DFT results

Within LAK on r²SCAN geometries, a Ga atom (bonded to 4 O; 3.99 Å from the defect) at interstitial H (charge -1; as a hydroxyl; nearest metals Zn at 2.4 Å, Ga at 2.5 Å, Ga at 2.5 Å, In at 2.7 Å and Zn at 3.2 Å) in glassy InGaZnO4 (remark: such values missed their lab check; a learned potential made the glass; metals trap two of the electrons, and in HSE06 such forms are almost never as stable as charge +1; includes a lasting rearrangement of the glass) is found to have a quadrupole coupling C_Q of ⁷¹Ga of 13.2 MHz.